DFT-r2SCAN predicts that cleavage on the (111) plane of BeTe [F-43m] (cut between atomic planes 2.45 Å apart, with Be outermost on one side and Te on the other) has a rigid decohesion energy at an opening of 1.05 Å of 1.137 J m-2, a rigid decohesion energy at an opening of 1.4 Å of 1.522 J m-2, a rigid decohesion energy at an opening of 1.9 Å of 1.953 J m-2, a rigid decohesion energy at an opening of 2.6 Å of 2.275 J m-2 and a rigid decohesion energy at an opening of 3.6 Å of 2.431 J m-2.
DFT-r2SCAN gives cleavage on the (111) plane of TiO2 [P4_2/mnm] (rutile-type structure, corrugated cleavage plane, the two halves interlocking by 0.24 Å, O outermost on each face) (remark: this cut was chosen for its relaxed work, and a flat one may break fewer bonds) a rigid decohesion energy at an opening of 0.15 Å of 0.198 J m-2, a rigid decohesion energy at an opening of 0.3 Å of 0.659 J m-2, a rigid decohesion energy at an opening of 0.45 Å of 1.234 J m-2, a rigid decohesion energy at an opening of 0.52 Å of 1.517 J m-2, a rigid decohesion energy at an opening of 0.6 Å of 1.841 J m-2 and a rigid decohesion energy at an opening of 0.8 Å of 2.618 J m-2.
DFT-r2SCAN gives cleavage on the (11-20) plane of Y [P6_3/mmc] (split where the atomic layer spacing is 1.84 Å) (remark: a lower, probably false magnetic state was set aside) a rigid decohesion energy at an opening of 1.05 Å of 0.737 J m-2, a rigid decohesion energy at an opening of 1.4 Å of 1.045 J m-2, a rigid decohesion energy at an opening of 1.9 Å of 1.428 J m-2, a rigid decohesion energy at an opening of 2.6 Å of 1.811 J m-2, a rigid decohesion energy at an opening of 3.6 Å of 2.091 J m-2 and an energy per unit area to pull the two halves far apart without relaxation of 2.242 J m-2.